DFT results

ωB97M-V//ωB97X-D3(BJ) gives CO⁺ formation from gaseous COS⁺ by neutral loss of S (remark: not checked against measurements; unsure, as CCSD(T) disagrees) a dissociation energy at 0 K of 6.34 eV.

DD-r2SCAN predicts that a Tc-on-Hf substitution in monoclinic HfO₂ in P2₁/c, #14 (total spin moment of 1 μB in the -2 charge state and 0 μB in the -3 charge state) (remark: one charge is never the lowest (negative U); a lower electronic state was found; one vibration describes it poorly; such values missed their lab check) has a Huang Rhys factor (charge -2, from the geometry of charge -3) of 61, an effective phonon energy (charge -2, along the -2/-3 configuration coordinate) of 23 meV, a Huang Rhys factor (charge -3, from the geometry of charge -2) of 48 and an effective phonon energy (charge -3, along the -2/-3 configuration coordinate) of 24 meV.

r2SCAN with semicore states predicts that an In atom (bonded to 5 O at 2.07 to 2.21 Å) in a-In–Ga–Zn–O with cation ratio In:Ga:Zn = 2:1:1 (pristine, quenched model 2) (remark: such values missed their lab check, which had only other elements; a learned potential made the glass) has a quadrupole coupling C_Q of ¹¹⁵In of -217 MHz.

ωB97X-D3(BJ) predicts that the product complex of the gas-phase silylation Al(CH3CH(CH3)O)(CH3)2 + Si2H6 → Al(SiH3)(CH3)2 + SiH3OCH(CH3)2 (S = 0) has a Al-O distance (bond that the reaction breaks) of 1.97 Å, a Al-O Mayer bond order (bond that the reaction breaks) of 0.41, a Si-Si distance (bond that the reaction breaks) of 4.74 Å, a Si-Si Mayer bond order (bond that the reaction breaks) of 0.00, a Al-Si distance (bond that the reaction forms) of 2.46 Å and a Al-Si Mayer bond order (bond that the reaction forms) of 0.85.

transition-state theory on RPBE with PBEsol's prefactor gives a single Ru adatom at an A step (square microfacet) of Ru(0001) whose edge carries Ge in every third site (remark: the same calculation in r2SCAN+rVV10 missed its lab check on barriers; functionals disagree on its spin; the added element's arrangement is assumed; the prefactor is assumed, and may be tenfold off) a rate per path of descending the step by exchange (25 °C) of 920000 s⁻¹, a rate per path of descending the step by exchange (100 °C) of 1.9e+07 s⁻¹, a rate per path of descending the step by exchange (250 °C) of 6e+08 s⁻¹ and a rate per path of descending the step by exchange (400 °C) of 4.1e+09 s⁻¹.

r2SCAN on r2SCAN+rVV10 geometries predicts that a C atom (bonded to O, and to Ni of the surface) of intact adsorbed CO on NiAl(110) (clean surface) (at a coverage of 1.08/nm²) has a Bader charge of C (ground state) of 0.89 e, a Bader charge of C (with the core hole, counting its charge) of 0.19 e and an adsorbate's gain of Bader electrons with the core hole (which overstates the charge transfer) of 1.09.

HSE06 ΔSCF on r2SCAN geometries gives a Zn-on-B substitution in c-BN (charge -1, atom: B with 4 N at 1.50 to 1.59 Å, 2.6 Å from the defect) (remark: such values missed their lab check, which had only other elements) a core-level B 1s binding-energy shift (relative to the perfect crystal) of -0.75 eV.

ωB97M-V//ωB97X-D3(BJ) predicts that the breakup of the free negative ion CCl₂Br₂⁻ into CClBr₂⁻ and Cl fragments (remark: not checked against measurements) has a dissociation energy at 0 K of 2.17 eV.

r2SCAN gives Ba on Si's site in 4H-SiC in P63mc (on the 2a site with 4 C neighbours at a mean 1.88 Å) a Bader charge of the Ba atom (defect charge +1) of 1.29 e, a Bader charge of the Ba atom (defect charge 0) of 1.24 e, a Bader charge of the Ba atom (defect charge -1) of 1.19 e and a Bader charge of the Ba atom (defect charge -2) of 1.16 e.

DD-PBE0 on HSE06 geometries predicts that a C interstitial defect in m-ZrO₂ (charge +3, spin 1/2, about C1 symmetry, nucleus: O with 1 C at 1.39 Å and 3 Zr at 2.26 to 2.32 Å, 1.39 Å from the atom with the most spin) (remark: this charge is never the stable one) has an isotropic ¹⁷O hyperfine coupling a of -23.1 MHz, an axial ¹⁷O hyperfine coupling b (A∥ = a + 2b) of -13.5 MHz, a quadrupole coupling eQVzz/h of ¹⁷O of -7.52 MHz and a net spin on the atom (in its Voronoi cell) of 0.074 electrons.

ωB97X-D3(BJ) predicts that gaseous Rh(acac)(cod)⁻ (doublet, anion of: (acetylacetonato)(1,5-cyclooctadiene)rhodium) (remark: the ion is at best metastable) has a Rh-O distance (center to ligand) of 2.221 Å, a shortest Rh-C distance (center to ligand) of 2.051 Å, a longest Rh-C distance (center to ligand) of 2.137 Å, a O-Rh-O angle of 86 degrees and a O-Rh-cod angle of 137 degrees.

r2SCAN-D4//ωB97X-D3(BJ) gives the gas-phase ion-pair formation e⁻ + WO2Cl → WO2⁺ + Cl⁻ + e⁻ (remark: not checked against measurements) a thermochemical threshold energy at 0 K of 10.10 eV.